a-LaAlO₃, reaction La-O + H2 → La-H + H-O of one molecule with one La-O bond, site: one bond selected for low TS energy, length: 2.79 Å, attacked La neighbours: 6 O, leaving O neighbours: 4 La, angles to the bond at O: 87°, 127°, 130°
functional: r²SCAN on r²SCAN+rVV10 geometries
remark: barely checked against measurements; a learned potential made the glass; probably about 0.2 eV too low, to judge by coupled cluster on molecules; the search is unsure in glasses with a metal; the attacked bond doesn't fully break
ΔE‡ (relative to the separated gas molecule and glass): 0.40 eV
E_act with respect to the molecule's most favorable state next to the bond: 0.30 eV

a-SnO₂, reaction Sn-O + CH3OH → Sn-OCH3 + H-O of one molecule with one Sn-O bond, for cleavage of one 2.09 Å bond chosen for its low final-state energy, with attack on Sn bound to 6 O and the leaving O bridging 3 Sn at 106° and 124° to the cleaved bond
functional: rev-vdW-DF2 on r²SCAN+rVV10 geometries
remark: barely checked against measurements; a learned potential made the glass; probably about 0.2 eV too low, to judge by coupled cluster on molecules; the search is unsure in glasses with a metal; a higher saddle may lie on the way
ΔE‡ (relative to the separated gas molecule and glass): 1.92 eV

a-As₂Se₃, reaction Se-Se + H2 → Se-H + H-Se of one molecule with one Se-Se bond, representative 2.36 Å Se–Se bond, attacked Se with 1 Se + 1 As neighbours, leaving Se with 1 Se + 1 As at 108° to the bond
functional: rev-vdW-DF2 on r²SCAN+rVV10 geometries
remark: barely checked against measurements; a learned potential made the glass; other bonds change too; probably about 0.2 eV too low, to judge by coupled cluster on molecules
ΔE‡ (relative to the separated gas molecule and glass): 1.33 eV
E_act with respect to the molecule's most favorable state next to the bond: 0.75 eV

NH₂/OH/NH-terminated a-Si₂N₂O (1.7, 3.4 and 3.4 groups/nm², respectively), etch step (*N)(*O)2SiF + HCl(g) → (*N)(*O)SiClF + *OH (HCl breaking the Si-O back bond), Si centre, starting bond lengths Si–F 1.59 Å, Si–O 1.62 Å, Si–O 1.62 Å, Si–N 1.70 Å, 1.62 Å bond cleaved, surface area per cell 1.18 nm²
functional: RPBE//r²SCAN+rVV10
remark: r2SCAN+rVV10 missed its lab check on barriers; its edge-sharing tetrahedra may be unusually reactive; one patch of a glass that a learned potential made; one site of one small amorphous model; the surface is metastable, as it has a lower form
barrier height relative to the separated reactants: 1.27 eV
backward activation energy Ea,b: 0.64 eV

amorphous Ta₂O₅ with a surface OH density of 4.7 nm⁻², etch step *Ta + *OH + HF(g) → *Ta-F + H2O(g) (HF turning OH into H2O), Ta site with six starting O neighbours at 1.90, 1.90, 1.90, 2.04, 2.09, 2.10 Å, cell area 1.27 nm²
functional: HSE06-D3(BJ)//r²SCAN+rVV10
remark: not checked against measurements; a higher saddle may lie on the way; one patch of a glass that a learned potential made; the saddle covers only a later part of the step; the surface is metastable, as it has a lower form
barrier height relative to the separated reactants: -0.38 eV

(101̄0) face of α-quartz SiO₂ carrying 7.6 vicinal silanol groups per nm², etch step (*O)SiF3 + HF(g) + NH3(g) → *OH + NH3(g) + SiF4(g) (HF breaking the last Si-O back bond, with NH3 as the proton's relay; once the site has reacted with 2 HF), cell area 1.31 nm²
functional: rev-vdW-DF2//r²SCAN+rVV10
remark: r2SCAN+rVV10 missed its lab check on barriers; a higher saddle may lie on the way
barrier height relative to the separated reactants: -0.29 eV
ΔE‡_rev (adsorbed products → TS): 0.89 eV

organosilicate glass (SiCOH) with CH2 as a quarter of its bridges (modelled as Si32C16O48H32), reaction Si-C + CH3OH → Si-OCH3 + H-C of one molecule with one Si-C bond, at one 1.85 Å bond picked as typical, with the attacked Si bonded to 2 O and 2 C, and the leaving C to 2 H and 2 Si at angles of 109°, 109° and 110° to the bond
functional: rev-vdW-DF2 on r²SCAN+rVV10 geometries
remark: barely checked against measurements; the glass is a bond-switching model; probably about 0.2 eV too low, to judge by coupled cluster on molecules
ΔE‡ (relative to the separated gas molecule and glass): 1.83 eV
E_act with respect to the molecule's most favorable state next to the bond: 1.91 eV

bixbyite-structure In₂O₃(111) fluorinated to 3.4 F per nm², ligand transfer F* + SiCl3(CH3) → Cl* + SiFCl2(CH3), which hands Cl to a top In atom (originally bonded to 3 O and 3 F), 1.78 nm² supercell
functional: HSE06-D3(BJ)//r²SCAN+rVV10
remark: r2SCAN+rVV10 missed its lab check on barriers
TS energy relative to separated reactants: 0.19 eV
barrier for the reverse step, starting from the adsorbed products: 1.84 eV

a-Si₄O₅N₂, reaction Si-N + HBr → Si-Br + H-N of one molecule with one Si-N bond, 3 typical bonds, averaged
functional: rev-vdW-DF2 on r²SCAN+rVV10 geometries
remark: barely checked against measurements; a learned potential made the glass; probably about 0.2 eV too low, to judge by coupled cluster on molecules; many such bonds gave no path; at some sites the attacked bond doesn't fully break
ΔE‡ (relative to the separated gas molecule and glass): 1.71 eV
E_act with respect to the molecule's most favorable state next to the bond: 1.66 eV

a-SrTiO₃, reaction Sr-O + H2 → Sr-H + H-O of one molecule with one Sr-O bond, one representative site: d(Sr–O) = 2.48 Å, attacked Sr neighbors 6 O, leaving O neighbors 1 Ti + 3 Sr, ∠Sr–O–X = 99°, 110°, 149° from this bond
functional: r²SCAN+rVV10
remark: barely checked against measurements; a learned potential made the glass; other bonds change too; probably about 0.2 eV too low, to judge by coupled cluster on molecules; the search is unsure in glasses with a metal; reducing the cations instead may be far more favourable; the attacked bond doesn't fully break
ΔE‡ (relative to the separated gas molecule and glass): 1.89 eV
E_act with respect to the molecule's most favorable state next to the bond: 1.37 eV

OSG (SiCOH) with one methyl group per three Si atoms (modeled as Si₃₀C₁₀O₅₅H₃₀), reaction Si-CH3 + CH3OH → Si-OCH3 + CH4 of one molecule with one Si-CH3 bond, representative Si–C bond (1.83 Å), attacked Si bonded to O at 1.61, 1.62 and 1.64 Å and to C at 1.83 Å, leaving C with 3 H and 1 Si at 110°, 111° and 112° to the bond
functional: rev-vdW-DF2 on r²SCAN+rVV10 geometries
remark: barely checked against measurements; the glass is a bond-switching model; probably about 0.2 eV too low, to judge by coupled cluster on molecules
ΔE‡ (relative to the separated gas molecule and glass): 1.50 eV
E_act with respect to the molecule's most favorable state next to the bond: 1.59 eV

a-HfSiO₄, reaction Hf-O + CH3OH → Hf-OCH3 + H-O of one molecule with one Hf-O bond, attack at the Hf of one HfO6 unit, 1.87 Å bond picked for low final-state energy, leaving O shared by 2 Hf with a bridging angle of 149°
functional: PBE0-D3(BJ) on r²SCAN+rVV10 geometries
remark: barely checked against measurements; a learned potential made the glass; other bonds change too; probably about 0.2 eV too low, to judge by coupled cluster on molecules; the search is unsure in glasses with a metal; the attacked bond doesn't fully break
ΔE‡ (relative to the separated gas molecule and glass): 0.03 eV
E_act with respect to the molecule's most favorable state next to the bond: 0.38 eV

amorphous GeSe, reaction Ge-Ge + H2O → Ge-OH + H-Ge of one molecule with one Ge-Ge bond, lowest found in a search over such bonds
functional: PBE0-D3(BJ) on r²SCAN+rVV10 geometries
remark: barely checked against measurements; a learned potential made the glass; probably about 0.2 eV too low, to judge by coupled cluster on molecules
ΔE‡ (relative to the separated gas molecule and glass): 0.45 eV

silicon (100)-(2×1) with a single chlorine on each dimer atom, etch step (*Si)2(*SiCl)SiCl + Cl(g) → (*Si)(*SiCl)SiCl2 + *Si• (Cl• breaking the Si-Si back bond; biaxially strained by +2%), 1.23 nm² supercell
functional: RPBE//r²SCAN+rVV10
remark: r2SCAN+rVV10 missed its lab check on barriers; a barrierless path may exist; semilocal DFT tends to lower or remove radicals' barriers; the saddle may be that of another motion; without the halogen atom's spin-orbit coupling
TS energy relative to separated reactants: 0.08 eV

(0001) surface of β-Si₃N₄ covered by 6.0 NH₂ and 6.0 NH per nm², reaction N-H* + Co(iPr-amd)2 → N-Co(iPr-amd)* + HiPr-amd (first ligand exchange; iPr-amd = N,N'-diisopropylacetamidinato), 1.50 nm² supercell
functional: RPBE//r²SCAN+rVV10
remark: r2SCAN+rVV10 missed its lab check on barriers; a higher saddle may lie on the way; a structure isn't fully relaxed
transition state energy with respect to the isolated reactants: 2.69 eV

Si₄₄O₆₆ model of amorphous SiOₓ with x = 1.5, reaction Si-Si + H2 → Si-H + H-Si of one molecule with one Si-Si bond, 2 typical bonds, averaged
functional: rev-vdW-DF2 on r²SCAN+rVV10 geometries
remark: barely checked against measurements; the glass is a bond-switching model; probably about 0.2 eV too low, to judge by coupled cluster on molecules
ΔE‡ (relative to the separated gas molecule and glass): 2.26 eV
E_act with respect to the molecule's most favorable state next to the bond: 2.14 eV